Computed values

MoWS<sub>2</sub>O<sub>2</sub>, 2D sheet by PET-MAD-S 1.6 (machine-learned potential) => enthalpy of mixing from the two-dimensional end members WMoO<sub>4</sub> and WMoS<sub>4</sub> of the same structure type 16.33 meV atom⁻¹